Calculated properties

compound & space group & system & expt. & theory & remark & result \\
\hline
ScInGaN3 & P3m1 & -2.4% biaxial strain in the (10-10) plane, other dimensions held & - & GGA-PBE & doubtful & hole eff. mass (directional harmonic avg.) 0.661 m_0 \\
CaMgCl$_4$ & P4/mmm, No. 123 & - & - & GGA-PBEsol & doubtful & hole eff. mass (directional harmonic avg.) 0.920 m_0 \\
Zn4SbB3O10 & Cm & - & - & GGA-PBE & doubtful & hole eff. mass (directional harmonic avg.) 2.775 m_0 \\
Ca$_8$Sb$_4$OH$_2$ & I4/mmm, No. 139 & - & - & vdW-DF & - & hole eff. mass (directional harmonic avg.) 0.371 m_0 \\
zincblende ZnS & F$\bar{4}$3m, No. 216 & +1.2% biaxial strain in the (001) plane & unstrained ZnS (zincblende, F-43m): hole mass = 0.59 m_e (300 K) & r²SCAN & - & hole eff. mass (directional harmonic avg.) 0.391 m_0 \\
CuGaSSe & Cc, No. 9 & - & - & GGA-PBEsol & - & hole eff. mass (directional harmonic avg.) 0.227 m_0 \\
ordered Ga$_{0.8}$Al$_{0.2}$N & R$\bar{3}$m, No. 166 & - & - & GGA-PBEsol & doubtful & hole eff. mass (directional harmonic avg.) 0.696 m_0 \\
Li2TaNbO6 & R3 & at 3 GPa & - & GGA-PBEsol & - & hole eff. mass (directional harmonic avg.) 2.198 m_0 \\
ordered WSe$_{0.5}$Te$_{1.5}$ & C2/m, No. 12 & - & - & rev-vdW-DF2 & doubtful & hole eff. mass (directional harmonic avg.) 1.634 m_0 \\
ordered Cd$_{0.2}$Zn$_{0.8}$Se & R3m, No. 160 & - & - & LAK & - & hole eff. mass (directional harmonic avg.) 0.447 m_0 \\
GeO & Cmce, No. 64 & - & - & rev-vdW-DF2 & - & hole eff. mass (directional harmonic avg.) 1.167 m_0 \\
MgCd$_2$ZnTe$_4$ & Cm, No. 8 & +1% uniaxial strain along [001] & - & GGA-PBE & - & hole eff. mass (directional harmonic avg.) 0.214 m_0; strain energy per atom 0.382 meV per atom; σ$_{uniaxial}$ (tensile > 0) 0.411 GPa \\
AlNbO$_4$ & P$\bar{4}$m2, No. 115 & - & - & DFT-LDA & doubtful & hole eff. mass (directional harmonic avg.) 1.032 m_0 \\
Li8SiGeO8 & Amm2 & +1.6% uniaxial strain along [010] & - & GLLB-SC & doubtful & hole eff. mass (directional harmonic avg.) 3.014 m_0 \\
PbMgSSe & Pmm2, No. 25 & - & - & MS2 & - & hole eff. mass (directional harmonic avg.) 0.302 m_0 \\
In3AlO6 & R3 & +1.2% biaxial strain in the (10-10) plane & - & GGA-PBE & doubtful & hole eff. mass (directional harmonic avg.) 1.615 m_0 \\
SiBr$_4$ & P2$_1$/c, No. 14 & +0.75% uniaxial strain along [001] & - & r2SCAN+rVV10 & - & hole eff. mass (directional harmonic avg.) 2.390 m_0 \\
CaPbZrHfO$_6$ & I$\bar{4}$, No. 82 & on the lattice of SrPbZrHfO6 & - & r²SCAN & - & hole eff. mass (directional harmonic avg.) 1.374 m_0 \\
AlB$_3$As$_4$ & P$\bar{4}$3m, No. 215 & - & - & rSCAN & - & hole eff. mass (directional harmonic avg.) 0.218 m_0 \\
In$_3$Al$_2$GaP$_3$As$_3$ & Cm, No. 8 & -1% uniaxial strain along [001] & - & GGA-PBEsol & - & hole eff. mass (directional harmonic avg.) 0.167 m_0; strain energy per atom 0.744 meV per atom; σ$_{uniaxial}$ (tensile > 0) -0.955 GPa \\
ordered Sc$_{0.5}$In$_{0.5}$N & C2/m, No. 12 & - & - & WC & doubtful & hole eff. mass (directional harmonic avg.) 0.705 m_0 \\
ordered Cd$_{0.5}$Zn$_{0.5}$S & P6$_3$mc, No. 186 & +2% biaxial strain in the (10-10) plane, other dimensions held & - & DFT-LDA & - & hole eff. mass (directional harmonic avg.) 0.378 m_0; strain energy per atom 8.883 meV per atom; mean in-plane normal stress in the tension-positive convention 3.177 GPa \\
H$_2$TaNbO$_6$ & R3, No. 146 & - & - & PBE+D3(BJ) & doubtful & hole eff. mass (directional harmonic avg.) 2.148 m_0 \\
Ba2CaTi3O9 & Cmmm & +2.4% shear strain between [001] and [100] & - & GGA-PBEsol & doubtful & hole eff. mass (directional harmonic avg.) 1.184 m_0 \\
Ga$_3$N$_3$H$_2$ & - & atomically thin sheet & - & GGA-PBE & - & hole eff. mass (directional harmonic avg.) 1.404 m_0 \\
Al2TeSe & R3m & - & - & r2SCAN+D3(BJ) & - & hole eff. mass (directional harmonic avg.) 0.441 m_0; arithmetic mean of the Voigt and Reuss shear moduli 17.00 GPa; Young's modulus (Voigt–Reuss–Hill average) 42.15 GPa; elastic tensor component C$_{11}$ 87.36 GPa; elastic tensor component C$_{12}$ 22.45 GPa \\
SnGeSe2 & - & sheet & - & rev-vdW-DF2 & - & hole eff. mass (directional harmonic avg.) 0.248 m_0 \\
Pb6SSe2Te3 & C2/m & +2.4% biaxial strain in the (001) plane & - & DFT-LDA & doubtful: the gap is so narrow that the bands may be inverted & hole eff. mass (directional harmonic avg.) 0.101 m_0 \\
MgAl$_2$SnO$_6$ & R32, No. 155 & - & - & optB86b-vdW & - & hole eff. mass (directional harmonic avg.) 0.690 m_0 \\
LaLuAl2O6 & P-3m1 & +0.75% biaxial strain in the (11-20) plane & - & r²SCAN & - & hole eff. mass (directional harmonic avg.) 1.988 m_0; strain energy per atom 0.847 meV per atom; mean in-plane normal stress in the tension-positive convention 1.641 GPa \\
B$_5$Al$_3$N$_8$ & P3m1, No. 156 & - & - & r2SCAN+rVV10 & - & hole eff. mass (directional harmonic avg.) 0.921 m_0 \\
Cd$_3$MgSe$_2$Te$_2$ & P3m1, No. 156 & - & - & GGA-PBE & - & hole eff. mass (directional harmonic avg.) 0.255 m_0 \\